Computed values

r2SCAN+rVV10 predicts that a surface Co atom (bonded to 9 Co, and to O of the adsorbate; 0.1 Å above the adsorbate-free surface's top heavy atom) beside intact adsorbed tricarbonyl(1,3-cyclohexadiene)ruthenium on clean Co(0001) (adsorption density 1.19 nm⁻²) has a shortest bond length Co-Co of 2.38 Å, a longest bond length Co-Co of 2.50 Å and a bond length Co-O (to the adsorbate) of 2.18 Å.